DFT (r2SCAN) predicts that LiScFe2P2 [Pmn21] has a mean atomic volume of 14.0 Å^3/atom.